[HSE06] InAl3AsSb3(010) slab (space group #8), film thickness 6.5 Å: calculated band-gap energy = 0.66 eV
[r2SCAN+rVV10+SOC] IrPtGe4 (space group #141): calculated band-gap energy = 0.00 eV
[PBEsol+DMFT] Mg6MnGa2(10-10) slab (space group #189), film thickness 13.9 Å (remark: not the ground state): calculated band-gap energy = 0.00 eV
[HSE06] Ba2CuO3 (space group #12) (remark: doubtful: a missing or small moment may come from starting with too little spin, or none): calculated band-gap energy = 1.71 eV
[HSE06] CoNi3Al3 (space group Imm2), (100) surface, 6.6 Å film: calculated band-gap energy = 0.00 eV
[N12-SX] Cs2MgCl4 (space group I4/mmm): calculated band-gap energy = 6.31 eV
[HSE06] Sr2AuBi, (110) film, t ≈ 8 Å, outermost Bi atoms replaced with As: calculated band-gap energy = 0.42 eV
[BLYP] Cs2Cd2SPo2(010) slab (space group #12), film thickness 9.4 Å: calculated band-gap energy = 1.58 eV
[AM05] HfZr3Sb2P2(11-20) slab (space group #156), film thickness 7.6 Å: calculated band-gap energy = 0.00 eV
[HSE06] AgMnSe2 (space group #164): calculated band-gap energy = 0.00 eV
[HISS] BeHgS2(010) slab (space group #31), film thickness 15.3 Å: calculated band-gap energy = 2.53 eV
[HSEsol] Ti2TaMo3(11-20) slab (space group #156), film thickness 4.5 Å: calculated band-gap energy = 0.00 eV
[HSE06+D3] Mo2S3Te (space group #10), sheet, 1 monolayer: calculated band-gap energy = 2.04 eV
[r2SCAN] HoCuPb (space group P63mc): calculated band-gap energy = 0.00 eV
[B3LYP] In3GaTe4 (space group Cm): calculated band-gap energy = 1.14 eV
[r2SCAN+rVV10] CrOCl (space group #59), sheet, 2-layer-thick film: calculated band-gap energy = 1.49 eV [measured: bulk CrOCl (Pmmn): band gap = 3.2 eV]
[HSE06] Rh2Pd3 (space group R-3m): calculated band-gap energy = 0.00 eV
[HSE06] Au4In2Sb(11-20) slab (space group #166), film thickness 9.0 Å: calculated band-gap energy = 0.00 eV
[HLE16] AlPS4 (space group #12): calculated band-gap energy = 2.52 eV
[HSE06] NaNi2In2 (space group P-1): calculated band-gap energy = 0.00 eV
[HSE12s] NaRhS2(11-20) slab (space group #164), film thickness 3.6 Å: calculated band-gap energy = 0.00 eV
[HISS] Sr2Sn3O8(110) slab (space group #12), film thickness 5.6 Å: calculated band-gap energy = 4.37 eV
[PBEsol] Sc2Cr2CSi2(100) slab (space group #12), film thickness 4.2 Å: calculated band-gap energy = 0.00 eV
[PBEsol] Rb2PoCl6 (space group I4/m), (101) surface, 17.9 Å film: calculated band-gap energy = 3.25 eV
[PBEsol] RhCu5Al6 (space group Cmmm), (010) surface, 6.3 Å film: calculated band-gap energy = 0.00 eV
[HSE06] VGeO4 (space group I41md), (110) surface, 8.9 Å film: calculated band-gap energy = 2.25 eV
[HSE06] MnSn2O2Cl2 (space group C2/m), sheet, 2 layers (remark: not the ground state): calculated band-gap energy = 2.90 eV
[HISS] Lu2MoO6 (space group I-42m): calculated band-gap energy = 5.68 eV
[BEEF-vdW] Cu2MnSiS4 (space group I-42m): calculated band-gap energy = 0.78 eV
[r2SCAN] Mn4FePtNi4 (space group #99): calculated band-gap energy = 0.00 eV
[HSE06] Nb3Ru3GeSi2 (space group P-62m): calculated band-gap energy = 0.00 eV
[r2SCAN+D4] NaLi2Ca6N3Se3 (space group #12): calculated band-gap energy = 1.10 eV